Compound & Symmetry & Method & Result \\
\hline
tetragonal B$_{4}$GeO$_{14}$SiSr$_{4}$ & P-4, tetragonal & DFT (r2SCAN) & net magnetization 0.00 Bohr magnetons per atom \\
orthorhombic zinc gallium tin nitride (ZnGa$_{2}$SnN$_{4}$) & Pmn2$_{1}$, orthorhombic & hybrid DFT (HSE06) & calculated min. direct gap 2.08 eV \\